RPBE ΔSCF on r²SCAN+rVV10 geometries run on uncovered (110) face of molybdenum, C atom (bonded to 3 C, and to Mo of the surface) of intact adsorbed (2,4-dimethylpentadienyl)(ethylcyclopentadienyl)ruthenium, surface coverage 0.89 nm⁻² (remark: not checked against measurements; partly dissociated, with a bond stretched by over 18%) finished: core-level C 1s binding-energy shift (relative to C bonded to 3 C and Ru in gaseous Ru(EtCp)(dmpd), 1.43, 1.43, 1.51 and 2.15 Å from its heavy neighbours, after adding the adsorbate-free surface's work function) = -1.55 eV
r²SCAN ΔSCF on r²SCAN+rVV10 geometries run on hydroxylated monoclinic ZrO2(-111), with 4.5 bridging OH per nm², C atom (bonded to H, 2 C and Ru, and to Zr of the surface) of intact adsorbed Ru(EtCp)2, coverage 0.75 per nm² (remark: not checked against measurements) finished: core-level C 1s binding-energy shift (relative to C bonded to H, 2 C and Ru in gaseous Ru(EtCp)2, 1.43, 1.43 and 2.18 Å from its heavy neighbours) = -0.69 eV, initial-state part of the C 1s shift (relative to C bonded to H, 2 C and Ru in gaseous Ru(EtCp)2, 1.43, 1.43 and 2.18 Å from its heavy neighbours) = 0.36 eV, final-state (screening) part of the C 1s shift (relative to C bonded to H, 2 C and Ru in gaseous Ru(EtCp)2, 1.43, 1.43 and 2.18 Å from its heavy neighbours) = -1.05 eV
r²SCAN ΔSCF on r²SCAN+rVV10 geometries run on (101)-oriented α-cristobalite SiO2 with a single-silanol surface concentration of 4.9 × 10¹⁴ cm⁻², C atom (in C7H12NZr; bonded to 3 H and N; one of 2 alike) of the adsorbed product of the step O-Zr(C5H5)(NMe2)2* → O-ZrH(C5H5)(NMe2)* + MeN=CH2 (earlier: ZrCp(NMe2)3 binds at O-H and loses NMe2 as HNMe2), surface coverage 0.61 nm⁻² (remark: not checked against measurements; the product may have lower forms) finished: C 1s BE shift vs. C bonded to 3 H and N in ZrCp(NMe2)3(g) = 0.11 eV
r²SCAN ΔSCF on r²SCAN+rVV10 geometries run on uncovered (100) face of copper, C atom (in C5H5Mg; bonded to H, 2 C and Mg; one of 5 alike) of reacted MgCp2 (split into C5H5Mg (on Cu) and C5H5 (on Cu)), surface coverage 0.99 nm⁻² (remark: not checked against measurements; other products may be lower; a charge-transfer final state, so the main line may lie higher) finished: core-level C 1s binding-energy shift (relative to C bonded to H, 2 C and Mg in gaseous MgCp2, after adding the adsorbate-free surface's work function) = -0.90 eV, final-state (screening) part of the C 1s shift (relative to C bonded to H, 2 C and Mg in gaseous MgCp2, after adding the adsorbate-free surface's work function) = -1.59 eV
PBEsol ΔSCF on r²SCAN+rVV10 geometries run on bare Ir(111), C atom (in C4H10NSi; bonded to 2 H, N and C; one of 2 alike) of reacted SiH3(NEt2) (split into C4H10NSi (on Ir) and 3 × H (on Ir)), coverage 0.98 per nm² (remark: not checked against measurements; other products may be lower; the hole is probably overscreened in this small cell; a charge-transfer final state, so the main line may lie higher) finished: core-level C 1s binding-energy shift (relative to C bonded to 2 H, N and C in gaseous SiH3(NEt2), after adding the adsorbate-free surface's work function) = -0.14 eV
r²SCAN ΔSCF on r²SCAN+rVV10 geometries run on OH-terminated amorphous Ta2O5 (4.7 OH nm⁻²), C atom (bonded to 3 H and C) of intact adsorbed acetic acid, surface coverage 0.79 nm⁻² (remark: not checked against measurements; one small patch, and a learned potential made the glass; the surface is metastable, as it has a lower form; at best metastable, as a reacted form is lower) finished: chemical shift ΔE_b of the carbon 1s binding energy relative to carbon bonded to 3 hydrogen atoms and to carbon in AcOH vapour = -1.08 eV, C 1s chemical shift in the initial-state approximation, referenced to carbon bonded to 3 H and one C in the free AcOH molecule = 0.21 eV, core-hole screening contribution to the C 1s binding energy shift with respect to C bound to 3 H and another C in gaseous AcOH = -1.29 eV
PBEsol ΔSCF on r²SCAN+rVV10 geometries run on bare, unpassivated amorphous HfO2, C atom (bonded to 2 H, O and C) of intact adsorbed EtOH, surface coverage 0.84 nm⁻² (remark: not checked against measurements; one small patch, and a learned potential made the glass; at best metastable, as a reacted form is lower) finished: ΔE_B(C 1s) relative to gas-phase ethanol (C bonded to 2 H, O and C) = -0.46 eV
HSE06 ΔSCF on r²SCAN+rVV10 geometries run on hydroxylated β-Ga2O3(010) surface with 5.8 terminal and 5.8 bridging OH groups per nm², C atom (in C4H10AlO; bonded to 3 H and Al) of the adsorbed product of the step O-H* + AlMe2(OiPr) → O-AlMe(OiPr)* + CH4, surface coverage 0.73 nm⁻² (remark: not checked against measurements; the product may have lower forms) finished: C 1s BE shift from the gas-phase DMAI value for C with bonds to 3 H and Al = -1.23 eV